Compound  Symmetry  Theory  Remark  Result
K<sub>3</sub>Sr<sub>2</sub>NpO<sub>6</sub>  C2/m, #12  r²SCAN shifted to the HSE06 gap  -  long-wavelength index of refraction 1.77; optical dielectric constant 3.14; refractive index n (λ = 589 nm) 1.80; double refraction at long wavelengths 0.048; Δn(589 nm) 0.053; reciprocal dispersive power 37
Zr<sub>5</sub>NbRu<sub>6</sub>  Immm, #71  r²SCAN  -  mean interband ε″ (800–2500 nm) 33
Ba<sub>4</sub>InBi  C2/c, #15  r²SCAN  -  Fermi-level density of states 0.39 per eV per atom
MgNbZn<sub>2</sub>  P4/mmm, #123  r²SCAN  -  atomic volume 16.2 A^3/atom
MgV<sub>2</sub>Rh<sub>3</sub>  P4/mmm, #123  r²SCAN  -  formation energy per atom -0.46 eV atom⁻¹
TiAsSe4  C2/m  r²SCAN+rVV10  -  average QTAIM atomic volume of Ti 9.6 Å3; average QTAIM atomic volume of As 15.6 Å3; average QTAIM atomic volume of Se 28.1 Å3
BaAg2Sn2  I4/mmm  r²SCAN  -  real part of the dielectric function at 633 nm 3.1; absorptive part ε<sub>2</sub> of the complex permittivity for 633 nm light 13
VMnIr<sub>6</sub>  P4/mmm, #123  r²SCAN  metallic, and in good metals electrons carry most of the heat  ratio of bulk to shear moduli (K/G) 1.58; v<sub>l</sub> 5.56 km s⁻¹; transverse speed of sound 3.26 km s⁻¹; mean sound velocity v<sub>m</sub> 3.61 km s⁻¹; T<sub>Debye</sub> 447 K; minimum phonon thermal conductivity 1.2 W/m·K
Fe2Al  I4/mmm  r²SCAN  -  shear modulus of elasticity 71.6 GPa; modulus of elasticity 185 GPa; Poisson's ratio (μ) 0.29; D<sub>calc</sub> 6.19 g/cm^3; bulk modulus 149 GPa; universal anisotropy index (5G_V/G<sub>R</sub> + K<sub>V</sub>/K<sub>R</sub> − 6) 2.1
Y8Cu2S  C2/m  r²SCAN  metallic, and in good metals electrons carry most of the heat  ratio of bulk to shear moduli (K/G) 2.02; v<sub>l</sub> 4.21 km s⁻¹; transverse speed of sound 2.30 km s⁻¹; mean sound velocity v<sub>m</sub> 2.56 km s⁻¹; T<sub>Debye</sub> 253 K; minimum phonon thermal conductivity 0.54 W/m·K
Cs2SrBr4  Cmce  r²SCAN+rVV10  -  average QTAIM atomic volume of Cs 41.3 Å3; average QTAIM atomic volume of Sr 18.6 Å3; average QTAIM atomic volume of Br 45.5 Å3
ZnAl<sub>2</sub>S<sub>4</sub>  I-42m, #121  r²SCAN  -  in-plane (ab) hole effective mass 0.82 mₑ; m<sub>h</sub>* (∥ c) 2.8 mₑ